DFT results

HSE run on near-interface C interstitial in the nitrided SiO2/4H-SiC(11-20) stack, 2.3 Å into the 4H-SiC from interface 2, bonded to 1 C + 1 N + 1 Si at charge +2, bonded to 4 Si at charge -1 (remark: one site in one model; the defect moves or rebonds away from this site; its depth differs with its charge) finished: total spin moment in charge state -1 = 1 Bohr magnetons, closest-neighbor bond length of the C atom, to Si, charge state -1 = 1.861 Å, intrinsic atomic orbital charge, C atom, q = -1 = -1.10 e, largest atomic Hirshfeld spin population, on C, charge state -1 = 0.34 Bohr magnetons